DFT results

* Ru(0001) with no preadsorbed species, band of the symmetric W-C stretch of C bonded to O and W (one mode per cell) at the reacting site after the step W(CO)6 → W(CO)5* + CO*, 1.0 nm² supercell: PBEsol (remark: such values missed their lab check in r2SCAN+rVV10; the product may have lower forms) harmonic frequency 445 cm-1
* diamond-cubic germanium (Fd-3m), oxygen–boron defect pair (O_i–B_Ge), at the measured lattice, charge -1, C1 but nearly Cs symmetry, local vibrational mode: the highest of 5, shared by the defect's O and B: RPBE harmonic frequency calculated in the 64-atom host supercell with one k-point 1116 cm-1
* Al2O3 (amorphous, surface OH: 7.2 nm⁻²), band of the bend of OH bonded to two Al (the highest in wavenumber of 3 such; 2 modes per cell) at the reacting site before the step O-H* + HfCl4 → O-HfCl3* + HCl, 1.1 nm² supercell: r2SCAN+rVV10 (remark: such values missed their lab check in r2SCAN+rVV10; one small patch, and a learned potential made the glass; other bonds also changed, which the equation doesn't show) intensity-weighted mean harmonic frequency 1088 cm-1, harmonic vibrational frequency upon H-to-D isotopic substitution 809 cm-1
* Si(001)-(2×1):H surface (termination intact outside the sites involved), band of the Si-C stretch of CH bonded to C and Si (mixed with the motion of the slab's own bonds; 2 modes per cell) at the reacting site after the step C2H2(g) → C2H2* (at the two atoms of one dimer (bare Si and bare Si)), 2.4 nm² supercell: r2SCAN+rVV10 (remark: the product may have lower forms) harmonic infrared absorption frequency for surface-normal polarisation 694 cm-1, harmonic wavenumber for an electric field parallel to the surface 714 cm-1